Simulation summary

Ag3Ga2(AsO4)3 [Ia-3d], (100) surface by r2SCAN -> E_surf 0.9 J/m2
BaCu2O2 [I41/amd], (100) surface by r2SCAN+rVV10 -> E_surf 0.8 J/m2
high-temperature hexagonal barium aluminate, (0001)-oriented surface by r2SCAN+rVV10 -> E_surf 1.4 J/m2
Al2TeO6 [Pnma, No. 62], (001)-oriented surface by r2SCAN -> E_surf 1.9 J/m2
Ge24N31H [R3m, No. 160], (10-11)-oriented surface by r2SCAN -> E_surf 1.3 J/m2
Rb2AgTaO4 [P4/mmm, No. 123], (110)-oriented surface by r2SCAN -> E_surf 0.6 J/m2
MgWN2 [R3m, No. 160], (0001)-oriented surface by r2SCAN (remark: may be polar) -> E_surf 2.7 J/m2
RaTiO3 [Pm-3m, No. 221], (310)-oriented surface by r2SCAN+rVV10 -> E_surf 1.1 J/m2
VW [Imma, No. 74], (011)-oriented surface by r2SCAN -> E_surf 3.3 J/m2
ScNi4Si [Cccm, No. 66], (011)-oriented surface, no spin by r2SCAN -> E_surf 2.2 J/m2
La3Mg3Ni2Cu [P-62m], (20-21) surface, no spin by r2SCAN -> E_surf 1.0 J/m2
Ba2CaB2N4 [C2/m, No. 12], (010)-oriented surface by r2SCAN+rVV10 -> E_surf 1.1 J/m2